DFT results

PBE+D3(BJ) predicts that a sheet of ScSbSe2Te (R3m) (1 layer) (remark: doubtful) has an E_vac − E_VBM of 4.6 eV.